Simulation summary

According to r2SCAN+rVV10, SiMe4 adsorbed on α-cristobalite SiO2(101) with 4.9 single silanols per nm² (coverage 0.61 per nm², intact) has a shortest nonbonded distance from adsorbate C to surface H of 2.43 Å and a largest change in Si-C bond length on adsorption of 0.011 Å.
At the r²SCAN level, substitutional N at the O site in amorphous In2O3 (at an O site originally bonded to In at 2.12 Å, In at 2.12 Å, In at 2.18 Å, In at 2.25 Å) (remark: a learned potential made the glass; not checked against measurements, and a related check on crystals missed; one site in one model) shows a transition level above valence band (+1/-1) of 0.54 eV.
According to r2SCAN ΔSCF on r2SCAN+rVV10 geometries, a Hf atom (bonded to 4 I, and to 2 Ru and 2 Al of the surface) of intact adsorbed HfI4 on bare RuAl(110) surface (coverage 1.00 per nm²) (remark: not checked against measurements; partly dissociated, with a bond stretched by over 18%; less sure for a transition metal in a compound) has a core-level Hf 4f7/2 binding-energy shift (relative to Hf bonded to 4 I in gaseous HfI4, after adding the adsorbate-free surface's work function) of -3.15 eV, an initial-state part of the Hf 4f7/2 shift (relative to Hf bonded to 4 I in gaseous HfI4, after adding the adsorbate-free surface's work function) of -0.78 eV and a final-state (screening) part of the Hf 4f7/2 shift (relative to Hf bonded to 4 I in gaseous HfI4, after adding the adsorbate-free surface's work function) of -2.37 eV.
According to HSE06 (relaxed in HSE06), an O vacancy occupied by a single H atom in amorphous In-Ga-Zn-O (In:Ga:Zn = 5:1:6) (mean over sites) (remark: a learned potential made the glass; not checked against measurements; the RPA puts such levels lower in energy; leaves out sites that trap nothing, so probably too deep for the whole film; some of its traps are shallow in r2SCAN, and may ionise in a larger cell) has a transition level below conduction band (+1/-1) of -0.98 eV and a transition level below conduction band (+1/-1, after any downhill hop at each charge) of -1.14 eV.
According to optB88-vdW//rev-vdW-DF2, RhH(PF3)4 adsorbed on Si-terminated MnP-type RhSi(011) (axes b < a < c) precovered with 5.1 I per nm² (1.58 nm² cell) (remark: the same calculation in rev-vdW-DF2 missed its lab check on clean surfaces; the search may have missed a lower arrangement of the layer) has an adsorption energy (negative if bound) of -0.64 eV and a change in adsorption energy from the clean surface (positive if weaker) of 0.23 eV.
In the lab, NiSi (Pnma) shows a work function of 4.84 eV (approximate value). According to r2SCAN+rVV10//rev-vdW-DF2, the (201) surface of NiSi (Pnma) (outer planes as cut: Ni/Si/Ni/Ni at depths of 0.0/0.2/0.3/1.1 Å, axes: 5.2 × 3.4 × 5.6 Å) (remark: not checked against measurements) has a work function of 4.75 eV.
According to scalar-relativistic r2SCAN, a single gas-phase pair of neutral Ta and Ir atoms (lowest electronic state found) has a highest occupied orbital energy (1.6 Å apart) of -3.98 eV, a highest occupied orbital energy (1.8 Å apart) of -3.70 eV and a highest occupied orbital energy (2 Å apart) of -4.05 eV.
At the HSE06 + Boltzmann transport with a constant mean free path level, B2 PdAl (Pm-3m) (r2SCAN structure) (remark: the same calculation in r2SCAN missed its lab check) shows an apparent carrier density from the size of the mean Hall coefficient at 295 K of 9.52 ×10²² cm⁻³ and a Hall mobility at 295 K per nm of mean free path of 0.809 cm²/(V s).
At the rev-vdW-DF2 level, CNH(ads) on Si-terminated TiSi2(111), C54 phase (remark: this method missed its lab check; the surface itself rearranges) shows a formation energy (against CH4(g), NH3(g) and H2(g)) of 2.09 eV.
At the HSE level, interstitial Y (Y_i) in Si-I (charge +2, spin 1/2, about C3v symmetry, nucleus: Si with 4 Si at 2.31 to 2.54 Å and 1 Y at 2.55 Å, 2.55 Å from the atom with the most spin) (remark: the isotropic part lacks core polarization) shows an isotropic ²⁹Si hyperfine coupling a of -102 MHz and an axial ²⁹Si hyperfine coupling b (A∥ = a + 2b) of -4.13 MHz.
According to CCSD(T)//ωB97X-D3(BJ), gaseous HfBr3 (name: hafnium tribromide) (remark: not checked against measurements) has a vertical ionization energy of 7.77 eV, an adiabatic ionization energy of 7.60 eV, a vertical electron affinity of 1.43 eV, an adiabatic electron affinity of 1.50 eV and an anion vertical detachment energy of 1.56 eV.
According to ωB97M-V//ωB97X-D3(BJ), the gas-phase oxygen transfer Ru(C2H5)Cp(CO) + N2O → RuO(C2H5)Cp(CO) + N2 has a Eckart tunneling factor at the highest transition state (100 °C, singlet path) of 1.8, a Eckart tunneling factor at the highest transition state (200 °C, singlet path) of 1.4, a Eckart tunneling factor at the highest transition state (300 °C, singlet path) of 1.3 and a Eckart tunneling factor at the highest transition state (400 °C, singlet path) of 1.2.
According to transition-state theory on r2SCAN+rVV10 (no better than guessing on published processes), the initial uptake of WCl5 after the inhibitor bis(dimethylamino)dimethylsilane (100 Pa; a layer with a one-molecule gap in each cell wherever it stays) on bare W(110) versus amorphous Si3N4 with 4.3 NH2 and 4.3 NH per nm² (precursor at 10 Pa) (remark: this method missed its lab check on sticking probabilities; first steps on ideal surfaces, not a film's selectivity; one patch of a glass that a learned potential made; the slab has a lower form; this approach missed its lab check on selectivity; uptake on W(110) may be too high) has a log10 of the uptake rate on W(110) over that on Si3N4 (250 °C) of 0.0 and a log10 of the uptake rate on W(110) over that on Si3N4 (400 °C) of 0.0.
According to HSE, a Si atom (bonded to 3 O at 1.62 to 1.64 Å and 1 Si at 2.53 Å; 1.2 Å from the defect's centre; 3.2 Å into the amorphous SiO2 from the interface) at an O vacancy (charge 0; 2.5 Å into the amorphous SiO2 from the interface) in a stack of SiO2 on Si(001) (model 2) (remark: one small model of the interface) has an intrinsic-atomic-orbital (IAO) charge of Si (ground state) of 1.41 e.
According to r2SCAN ΔSCF on r2SCAN+rVV10 geometries, a C atom (bonded to 2 N and C) of gaseous N,N'-diisopropylacetamidine (HiPr-amd) (isolated molecule) has a core-level C 1s binding energy (from the vacuum level, calibrated to one measured line) of 291.88 eV, a core-level C 1s binding-energy shift (relative to C bonded to 4 H in gaseous CH4) of 1.04 eV, an initial-state part of the C 1s shift (relative to C bonded to 4 H in gaseous CH4) of 2.25 eV and a final-state (screening) part of the C 1s shift (relative to C bonded to 4 H in gaseous CH4) of -1.21 eV.
At the r2SCAN+rVV10 level, the reaction O-H* + Si(nPr)(OMe)3 → O-Si(nPr)(OMe)2* + MeOH (Si(nPr)(OMe)3 = trimethoxy(propyl)silane) on amorphous MoO3 with 4.1 OH per nm² (a model of molybdenum's native oxide) (1.46 nm² cell) (remark: one patch of a glass that a learned potential made) shows a Bader charge of the reacting H atom at the transition state of 0.62 e and a Bader charge of the reacting Si atom at the transition state of 3.20 e.
According to ωB97M-V//ωB97X-D3(BJ), the gas-phase dissociative ionization e⁻ + WCp2H → WCp2⁺ + H + 2 e⁻ (remark: not checked against measurements) has a thermochemical threshold energy at 0 K of 8.72 eV.
At the r²SCAN level, a Ga atom (bonded to 5 O and 1 H; to 5 O without the defect; 1.90 Å from the defect) at an O vacancy holding one H (charge -1; as H on metal; the missing O was bonded to 1 In, 1 Ga and 1 Zn; nearest metals In at 1.6 Å, Ga at 1.7 Å, Zn at 2.5 Å, Zn at 2.7 Å and Ga at 3.7 Å) in amorphous InGaZnO4 (remark: such values missed their lab check; a learned potential made the glass; metals trap two of the electrons, and in HSE06 such forms are almost never as stable as charge +1) shows a quadrupole coupling C_Q of ⁷¹Ga of -11.9 MHz and a field-gradient asymmetry η of 0.25.
At the HSE06 on r2SCAN geometries level, an O atom (bonded to 2 Ga and 2 Zn at 1.89 to 2.19 Å) in amorphous In-Ga-Zn-O (In:Ga:Zn = 1:3:2) (defect-free, quenched sample 2) (remark: such values missed their lab check; a learned potential made the glass; the sign means little, as η is near 1) shows a quadrupole coupling C_Q of ¹⁷O of 2.98 MHz.
According to RPBE//r2SCAN+rVV10, the reaction Sc(NH3)* + NH3(g) → Sc(NH3)2* at a top Sc atom (originally bonded to 5 F) on five-coordinate site of ScF3(100) (1.62 nm² cell) (remark: not checked against measurements; a state may be metastable) has a reaction energy of the ligand's uptake of 0.20 eV.
According to HSE06 on r2SCAN+rVV10 geometries, w-BN with a 180° domain wall on (10-10) (the zigzag inversion boundary IDB*, at +4% biaxial strain across the polar axis) (remark: not checked against measurements) has a wall energy of 683.2 mJ/m² and a barrier for the whole wall to move one step of 1622.6 mJ/m².
At the r2SCAN + a Boltzmann size-effect model level, D019 Ir3Mo ((10-10) top surface, current in that plane and perpendicular to [0001], single crystal with fully diffuse surfaces) (remark: not checked against measurements; its bulk resistivity comes from a calculation that missed its lab check) shows a thin-film resistivity at 295 K (5 nm thick) of 24.7 μΩ cm, a thin-film resistivity at 295 K (10 nm thick) of 19.9 μΩ cm and a thin-film resistivity at 295 K (20 nm thick) of 17.3 μΩ cm.
At the PBE0-D3(BJ) level, the gas-phase reaction TaCl4(O2CH) → TaCl4 + O2CH (remark: not checked against measurements) shows a bond dissociation enthalpy at 298 K of 381.5 kJ/mol and a reaction entropy at 298 K and 1 bar of 195 J/(mol K).
At the ωB97M-V//ωB97X-D3(BJ) level, the gas-phase dissociation BCl2(OSiMe3)⁻ → BCl2 + OSiMe3⁻ (remark: not checked against measurements; the ion is at best metastable; a dipole-bound anion wouldn't show in this basis) shows a dissociation energy at 0 K of 3.38 eV.